Calculated properties

| formula | symmetry | system | theory | remark | electron affinity [eV] |
|---|---|---|---|---|---|
| CsMnBiCl6 (cesium manganese bismuth chloride) | P312 | (11-20) facet, 6.8 Å film | GGA-PBEsol | - | 3.7 |
| Ag3BrI2 (010) | Imm2 | 13.5 Å film | LDA | - | 4.5 |
| ordered InP0.25As0.75 (100) | Pmn21 | 10.7 Å film | HISS | - | 3.9 |
| YBiO3 | R-3 | (0001) surface, 19.7 Å film | GGA-PBEsol | - | 3.8 |
| Cs2Tl3Cl5 (cesium thallium chloride) | C2/m | (100) facet, 6.7 Å film | HSE | - | 1.7 |
| BeSrSbH (11-20) | P3m1 | 8.4 Å film | r2SCAN+D3(BJ)-ATM | - | 3.0 |
| SnPtO4 (tin platinum oxide) | I41md | (110) facet, 9.3 Å film | HISS+SOC | - | 5.9 |
| PbVO3Cl | Pnma | (001) surface, 7.1 Å film | r²SCAN | - | 5.1 |
| KAuC2 (potassium gold carbide) | P4/mmm | (110) facet, 12.0 Å film | BEEF-vdW | - | 3.0 |
| ordered Cd0.5Zn0.5Se0.5Te0.5 (010) | Cc | 12.9 Å film | optB88-vdW | - | 4.2 |
| VTaO4 | P21/c | (001) surface, 7.5 Å film | r²SCAN | - | 4.4 |
| In2GeSTe2 (100) | I4mm | 8.4 Å film | MS0 | - | 4.4 |
| potassium tetrafluoropalladate(II) | C2/m | (110) facet, 15.0 Å film | GGA-PBEsol | - | 2.7 |
| ordered SnTe0.25S1.75 | - | atomically thin sheet | SCAN+rVV10 | doubtful | 5.5 |
| gallium monoxide (010) | Immm | 7.9 Å film | HSE | - | 2.7 |
| La2GeI2 | P-3m1 | atomically thin sheet, 2 layers | PBEsol+D3 | - | 4.6 |
| PbSnSTe | P21/m | (010) surface, 6.5 Å film | GGA-PBEsol | - | 4.1 |
| Li2RaSnSe4 (lithium radium tin selenide) | I-42m | (100) facet, 7.1 Å film | TASK | - | 3.2 |
| Ba2Cu2O3 (barium copper oxide) | C2/m | (100) facet, 19.4 Å film | r2SCAN+D4 | - | 1.3 |
| SrV3O8 (strontium vanadium oxide) | C2/m | (110) facet, 14.0 Å film | HSE | - | 4.1 |
| ordered Mg0.4Zn0.6S (100) | I-4m2 | 3.9 Å film | GAM | - | 3.2 |
| HfNH (110) | F-43m | 7.0 Å film | GGA-PBEsol | - | 2.7 |
| ordered Ga0.5Al1.5NP (11-20) | P3m1 | 3.5 Å film | GAM | - | 2.9 |
| SnCaTeO6 (11-20) | P312 | 5.3 Å film | HISS | - | 4.6 |